Calculated properties

With GAM, we obtain for Hf3TiO8 (space group I-42m) a V/N of 11.3 A^3/atom.